PBEsol ΔSCF on r²SCAN+rVV10 geometries gives a C atom (in C4H10AlO4; bonded to H, O and 2 C) of the adsorbed product of the step O-AlMe(OiPr)* + O3 → O-Al(OiPr)(OOOMe)* (earlier: AlMe2(OiPr) monomer binds at O-H and loses Me as CH4) on α-cristobalite SiO2 (101) with silanol number αOH = 4.9 nm⁻² (single silanols) (adsorbed at an areal density of 0.61/nm²) (remark: its lab check passed, but had no case like this; the product may have lower forms) a C 1s core ionization energy (relative to the vacuum level of the surface with no adsorbate, calibrated using one experimental peak) of 291.97 eV.